{"formula": "cubic Ag3AuIn4Sn4", "sg": "P-43m", "xc": "r²SCAN", "enthalpy of mixing ΔH_mix from the F-43m end members AgInSn and AuInSn [meV/atom]": 2.095}